Calculated properties

Task: estimate the rigid-ion Morse (force field) result for Sr<sub>2</sub>ZrSnO<sub>6</sub> (strontium zirconium tin oxide) [Fm-3m, cubic].
Answer: average volume per atom 13.9 Å³/atom

Q: What does r2SCAN+rVV10 give for W<sub>3</sub>MoTe<sub>8</sub> (tungsten molybdenum telluride) [P-6m2, hexagonal]?
A: The second-order elastic constant C<sub>33</sub> is 44.05 GPa and the second-order elastic constant C<sub>44</sub> is 18.83 GPa.